Task: estimate the DFT-r2SCAN result for Hf<sub>2</sub>TcOs (No. 225).
Answer: elongation of the equilibrium shape 1, flatness of the equilibrium shape 1, share of the equilibrium shape on its main form of face 44.6 %, mean surface energy of the equilibrium shape 2.80 J/m², formation energy of a 5 nm particle -0.304 eV per atom and sphericity of the equilibrium shape 0.97

Q: What does r²SCAN+rVV10 give for the (110) surface plane of ScIn<sub>2</sub> (No. 65)?
A: The surface energy is 1.24 J/m2.